## orthorhombic O8PdSn3(010) slab [Cmmm]
band alignment in G0W0 (on r2SCAN's bands) results
ionisation energy of the most stable surface (G₀W₀): 8.62 eV
G0W0 electron affinity: 6.12 eV

## HgGa2S3Br2 [Amm2], (010) surface
band alignment in G0W0 (on r2SCAN's bands) results
ionisation energy of the most stable surface (G₀W₀): 8.35 eV
G0W0 electron affinity: 5.12 eV

## orthorhombic SSe3Si2(101) slab [I212121]
band alignment in G0W0 (on r2SCAN's bands) results
remark: about 0.4 eV less on a face of like energy
ionisation energy of the most stable surface (G₀W₀): 7.43 eV
G0W0 electron affinity: 4.56 eV

## rhombohedral ClGaS3Sn(0001) slab [R-3]
band alignment in G0W0 (on r2SCAN's bands) results
ionisation energy of the most stable surface (G₀W₀): 8.95 eV
G0W0 electron affinity: 5.92 eV

## trigonal BaO6SiTe(11-22) slab [P312]
band alignment in G0W0 (on r2SCAN's bands) results
remark: about 0.5 eV more on a face of like energy
ionisation energy of the most stable surface (G₀W₀): 8.69 eV
electron affinity χ of the lowest-energy surface from G_0W_0: 2.26 eV

## tetragonal Ca3O5Si(100) slab [P4/ncc]
G₀W₀@r2SCAN, with the vacuum from r2SCAN results
remark: about 2.0 eV more on a face of like energy
ionisation energy of the most stable surface (G₀W₀): 5.84 eV
electron affinity χ of the lowest-energy surface from G_0W_0: -0.86 eV

## trigonal CsGaO8S2(0001) slab [P-3]
band alignment in G0W0 (on r2SCAN's bands) results
ionisation energy of the most stable surface (G₀W₀): 7.54 eV
electron affinity χ of the lowest-energy surface from G_0W_0: -1.27 eV

## tetragonal BClH4Na2(100) slab [I41/a]
band alignment in G0W0 (on r2SCAN's bands) results
ionisation energy of the most stable surface (G₀W₀): 9.20 eV
electron affinity χ of the lowest-energy surface from G_0W_0: -0.39 eV